Simulation summary

Tl2Ag2SnS4 (No. 72) by r²SCAN+rVV10 → net spin moment 0.00 μ_B/atom
MgPd4As2 (No. 136) by DFT (r2SCAN) → ΔE_f -0.45 eV atom⁻¹